crystal & space group & system & functional & remark & result \\
\hline
the gas-phase dissociation Te(NH2)(NEt2) → Te(NEt2) + NH2 & - & - & ωB97M-V//ωB97X-D3(BJ) & not checked against measurements & bond dissociation energy at 0 K 2.19 eV \\
alpha-quartz SiO2 & P3221 & B on Si's site next to interstitial Li, charge +1, spin 1/2, about C1 symmetry, nucleus: B with 3 O at 1.35 to 1.41 Å, part of the defect, 2.49 Å from the atom with the most spin & r²SCAN on HSE06 geometries & - & quadrupole coupling eQVzz/h of ¹¹B 3.53 MHz; net spin on the atom (in its Voronoi cell) -0.002 electrons \\
dissociation of adsorbed NH3 into adsorbed NH2 and H on PF3-precovered Ru(0001) (2.9 PF3 per nm²) & - & lateral cell area: 1.02 nm² & harmonic transition-state theory on r²SCAN+rVV10//rev-vdW-DF2 & the same calculation in rev-vdW-DF2 missed its lab check on clean surfaces' barriers & log10 of the forward rate constant in s⁻¹ (200 °C) 0.4; log10 of the forward rate constant in s⁻¹ (300 °C) 2.5; log10 of the forward rate constant in s⁻¹ (400 °C) 4.0; log10 of the backward rate constant in s⁻¹ (300 °C, per site at unit coverages) 1.4 \\
atomic Cl on the Al-terminated γ-TiAl(110) surface & - & indices of the four-atom cell, 1.5 Cl atoms/nm², most stable site & rev-vdW-DF2 & - & vibrational frequency of Cl in the fixed host (lowest of three modes) 64 cm⁻¹; vibrational frequency of Cl in the fixed host (middle of three modes) 89 cm⁻¹; vibrational frequency of Cl in the fixed host (highest of three modes) 213 cm⁻¹ \\
rocksalt magnesia & - & (B_Mg–Ga_Mg) defect complex, charge +2, Cs symmetry, local vibrational mode: the 3rd highest of 4, mostly of atoms other than the defect's B & HSE06 at r²SCAN's lattice & its lab check passed, but had no case like this & harmonic wavenumber 879 cm-1 \\
reaction Ta(CH3O)N* + H* → TaN* + CH3OH* on N-terminated ε-TaN(10-11) & - & - & harmonic transition-state theory on optB88-vdW//rev-vdW-DF2 & the same calculation in rev-vdW-DF2 missed its lab check on barriers; a much lower path may exist & log10 of the forward rate constant in s⁻¹ (200 °C, per site at unit coverages) -20.0; log10 of the forward rate constant in s⁻¹ (300 °C, per site at unit coverages) -14.4; log10 of the forward rate constant in s⁻¹ (400 °C, per site at unit coverages) -10.4; log10 of the backward rate constant in s⁻¹ (300 °C, per site at unit coverages) 3.5 \\
nickel disilicide (NiSi2) & No. 225 & C_i migration & RPBE on rescaled r²SCAN geometries & not checked against measurements & migration barrier for diffusion in three dimensions (without zero-point energy) 0.43 eV; migration barrier for diffusion in three dimensions (with zero-point energy from r2SCAN) 0.41 eV \\
monoclinic hafnium dioxide & - & (Sn_Hf–Y_Hf) defect complex, charge 0, spin 1/2, about C1 symmetry, nucleus: Hf with 7 O at 2.03 to 2.20 Å, 2.2 Å from the atom with the most spin & DFT-HSE06 & the isotropic part lacks core polarization & isotropic ¹⁷⁷Hf hyperfine coupling a -10.3 MHz; axial ¹⁷⁷Hf hyperfine coupling b (A∥ = a + 2b) -0.51 MHz \\
clean monoclinic ZrO2(-111) surface & - & C atom (bonded to H, 2 C and Zr; one of 5 alike) of intact adsorbed ZrCp(NMe2)3, adsorption density 0.75 nm⁻² & r²SCAN on r²SCAN+rVV10 geometries & - & Bader charge of C (ground state) -0.21 e; Bader charge of C (with the core hole, counting its charge) -1.30 e; adsorbate's gain of Bader electrons with the core hole (which overstates the charge transfer) 0.20; range of the initial-state C 1s shifts over the like atoms (highest less lowest) 0.05 eV \\
amorphous InGaO_x (In/Ga = 1/5) & - & O atom (bonded to 1 In and 3 Ga; 3.01 Å from the defect) at interstitial H (charge +1; as a hydroxyl; nearest metals Ga at 2.3 Å, In at 2.6 Å, Ga at 2.7 Å, In at 2.9 Å and In at 2.9 Å) & HSE06 on r²SCAN geometries & such values missed their lab check; a learned potential made the glass & quadrupole coupling C_Q of ¹⁷O 2.86 MHz \\
SnO2 (P42/mnm) heavily doped with I to 1.7×10²¹ cm⁻³ (3.12% substitution of O) & - & neutral dopant superlattice, lattice fixed at the undoped r2SCAN value, C_s site, without SOC & DFT-r2SCAN & not checked against measurements; the host is distorted throughout the cell; another form is close in energy, and other methods may prefer it; the Fermi level is uncertain & Fermi level above the conduction band edge 1.497 eV \\
amorphous In-Ga-Zn oxide (In:Ga:Zn = 1:3:6) & - & In atom (bonded to 5 O; 3.35 Å from the defect) at interstitial H (charge -1; as H on metal; nearest metals Zn at 1.6 Å, Zn at 1.8 Å, Zn at 2.6 Å, Ga at 2.9 Å and Ga at 3.4 Å) & HSE06 on r²SCAN geometries & such values missed their lab check, which had only other elements; a learned potential made the glass; usually not the lowest form at this charge; includes a lasting rearrangement of the glass & quadrupole coupling C_Q of ¹¹⁵In 349 MHz \\